Simulation summary

tetragonal Co2La2O3S2 [#139] | r2SCAN | magnetic moment: 0.00 μB/atom
skutterudite cobalt triphosphide | r2SCAN | magnetic moment: 0.00 μB/atom
pilsenite (Bi4Te3) [R-3m] | LDA | magnetic moment: 0.00 μB/atom
Ba2SiSe3S [P21] | r²SCAN+rVV10 | magnetic moment: 0.00 μB/atom
tetragonal Fe4HfAs2 [#136] | r2SCAN | magnetic moment: 1.38 μB/atom
triclinic ordered Hf0.875Zr0.125O2 [#1] | HSE06 | magnetic moment: 0.00 μB/atom
NaMnO4 [P21/c] | r²SCAN+rVV10 | magnetic moment: 0.00 μB/atom
triclinic C17H17O2N [#2] | r²SCAN+D4 | magnetic moment: 0.00 μB/atom
orthorhombic yttrium(III) selenide [#70] | r²SCAN+rVV10 | magnetic moment: 0.00 μB/atom
Ni3Fe2(SeO3)6·2H2O [P-1] | r²SCAN+U+rVV10 | magnetic moment: 0.00 μB/atom
orthorhombic TaGe [#62] | r2SCAN | magnetic moment: 0.00 μB/atom
monoclinic V3Si2O8 [#14] | r2SCAN (remark: the magnetic order is undecided) | magnetic moment: 0.54 μB/atom